## In3Ni2 (P-3m1, trigonal)
DFT-PBEsol results
unit-cell parameter a: 4.352 angstrom
c-axis length: 5.285 angstrom
ρ_calc: 8.849 g cm⁻³
mean NN distance: 2.617 angstrom
minimum nearest-neighbour distance: 2.616 angstrom
measured: a = 4.39, c = 5.3 Å (δ', D5_13)

## lanthanum oxyselenide (La2O2Se) (P-3m1, trigonal), arsenic substituting for selenium, on 1 of 6 sublattice sites
DFT-PBE results
unit-cell parameter a: 4.089 angstrom
c-axis length: 7.244 angstrom
⟨d⟩ from the doped site to its 6 NNs: 3.172 angstrom
relative change in volume per atom: 0.429 %

## tetragonal perovskite lead titanate, nitrogen substituting for oxygen (2-fold site), on 1 of 18 sublattice sites
DFT-PBE results
unit-cell parameter a: 3.829 angstrom
c-axis length: 4.831 angstrom
⟨d⟩ from the doped site to its 2 NNs: 2.031 angstrom
relative change in volume per atom: 0.782 %

## NbTaTi2Si4 (Pmmm), Ge substituting for Si (site 2 of 2), 1 in 16
DFT-r2SCAN results
unit-cell parameter a: 3.571 angstrom
b-axis length: 4.533 angstrom
c-axis length: 7.511 angstrom
⟨d⟩ from the doped site to its 12 NNs: 2.859 angstrom
relative change in volume per atom: 0.616 %

## ordered In0.5Ga0.5Se (Pmn2_1, orthorhombic)
PBE+D3(BJ) results
unit-cell parameter a: 3.885 angstrom
b-axis length: 16.29 angstrom
c-axis length: 6.763 angstrom
ρ_calc: 5.314 g cm⁻³
mean NN distance: 2.510 angstrom
avg. interlayer spacing: 8.146 angstrom

## SnMoS2Se2 (P3m1)
r²SCAN+rVV10 results
unit-cell parameter a: 3.448 angstrom
c-axis length: 25.16 angstrom

## ordered Sn0.1Ge0.7Si0.2 (Cm, monoclinic), arsenic substituting for germanium (site 4 of 7), on 1 of 21 sublattice sites
DFT-PBEsol results
unit-cell parameter a: 7.010 angstrom
b-axis length: 4.047 angstrom
c-axis length: 16.68 angstrom
⟨d⟩ from the doped site to its 4 NNs: 2.516 angstrom
relative change in volume per atom: 0.594 %

## bismuth vanadate (BiVO4) (P4/nbm, tetragonal)
DFT-PBEsol results
unit-cell parameter a: 5.584 angstrom
c-axis length: 4.804 angstrom
ρ_calc: 7.183 g cm⁻³
mean NN distance: 1.854 angstrom
Bi–neighbour distance averaged over the 8 closest atoms: 2.443 angstrom
measured: BiVO4 (pucherite, Pbcn): density 6.57 g/cm³

## HfTi2N3 (P-3m1), Zr substituting for Hf, 16.7% Zr
DFT-PBEsol results
unit-cell parameter a: 3.060 angstrom
c-axis length: 14.86 angstrom
⟨d⟩ from the doped site to its 6 NNs: 2.232 angstrom
relative change in volume per atom: 0.239 %

## hexagonal Pd2As, germanium substituting for arsenic (site 1 of 2), dopant: Ge, 11.1%
DFT-r2SCAN results
unit-cell parameter a: 6.682 angstrom
c-axis length: 3.632 angstrom
⟨d⟩ from the doped site to its 9 NNs: 2.615 angstrom
relative change in volume per atom: -0.405 %

## ordered WS1.5Te0.5 (Imm2, orthorhombic)
PBE+D3(BJ) results
unit-cell parameter a: 3.231 angstrom
b-axis length: 25.76 angstrom
c-axis length: 5.556 angstrom

## ordered Ta0.2Nb0.8N (Amm2, orthorhombic), chlorine substituting for nitrogen (site 5 of 5), dopant: Cl, 20%
DFT-PBEsol results
unit-cell parameter a: 2.864 angstrom
b-axis length: 2.929 angstrom
c-axis length: 28.38 angstrom
⟨d⟩ from the doped site to its 6 NNs: 2.740 angstrom
relative change in volume per atom: 11.82 %

## monoclinic indium germanate, nitrogen substituting for oxygen (site 3 of 3), on 1 of 21 sublattice sites
DFT-r2SCAN results
unit-cell parameter a: 6.680 angstrom
b-axis length: 8.886 angstrom
c-axis length: 4.980 angstrom
average distance from the dopant site to its nearest neighbor: 1.817 angstrom
relative change in volume per atom: 0.685 %

## NiBe4Si (F-43m, cubic), aluminum substituting for beryllium, on 1 of 16 sublattice sites
DFT-PBEsol results
unit-cell parameter a: 6.043 angstrom
⟨d⟩ from the doped site to its 6 NNs: 2.267 angstrom
relative change in volume per atom: 5.589 %

## Ge3Si3N8 (R3), O substituting for N (next to 3 Si), 1 in 16
DFT-PBE results
unit-cell parameter a: 9.516 angstrom
c-axis length: 5.815 angstrom
⟨d⟩ from the doped site to its 3 NNs: 1.904 angstrom
relative change in volume per atom: 1.948 %

## ZnHgSeTe (R3m, rhombohedral)
DFT-PBEsol results
unit-cell parameter a: 4.291 angstrom
c-axis length: 21.34 angstrom

## ordered Hf0.5Ti0.5O2 (P2_1/m, monoclinic)
DFT-PBE results
unit-cell parameter a: 6.046 angstrom
b-axis length: 3.634 angstrom
c-axis length: 6.972 angstrom
ρ_calc: 6.790 g cm⁻³
mean NN distance: 1.913 angstrom
β (conventional cell): 112.0 °
measured: Hf0.5Ti0.5O2 (Pbcn): density 7.21 g/cm³

## Hf2ZrS6, sheet
DFT-PBEsol results
unit-cell parameter a: 3.610 angstrom
b-axis length: 9.531 angstrom
mean NN distance: 2.528 angstrom
thickness d from the bottommost to the topmost atom: 2.898 angstrom
S–neighbour distance averaged over the 3 closest atoms: 2.535 angstrom

## Si4GeC3 (P-43m, cubic)
DFT-PBE results
unit-cell parameter a: 4.696 angstrom

## ordered Cs0.5Li1.5S (P-3m1, trigonal)
DFT-PBE results
unit-cell parameter a: 5.931 angstrom
c-axis length: 6.696 angstrom
ρ_calc: 1.773 g cm⁻³
mean NN distance: 2.522 angstrom
Li–neighbour distance averaged over the 2 closest atoms: 2.244 angstrom

## Si2CGe (R3m, rhombohedral)
DFT-PBEsol results
unit-cell parameter a: 3.392 angstrom
c-axis length: 35.69 angstrom
ρ_calc: 3.944 g cm⁻³
mean NN distance: 2.054 angstrom
minimum nearest-neighbour distance: 1.887 angstrom

## gray selenium (Se), antimony substitutional, biaxial ε∥ = +1.6% on (0001), 11.1% Sb
DFT-PBEsol results
unit-cell parameter a: 4.123 angstrom
c-axis length: 5.065 angstrom
⟨d⟩ from the doped site to its 2 NNs: 2.677 angstrom
relative change in volume per atom: -0.095 %

## perovskite barium stannate
DFT-PBEsol results
unit-cell parameter a: 4.135 angstrom
measured: a = 4.108 Å (cubic perovskite)

## SnSi3C2Ge2 (R3m, rhombohedral), gallium substituting for tin, on 1 of 4 sublattice sites
DFT-PBEsol results
unit-cell parameter a: 3.563 angstrom
c-axis length: 36.24 angstrom
⟨d⟩ from the doped site to its 3 NNs: 2.094 angstrom
relative change in volume per atom: -1.845 %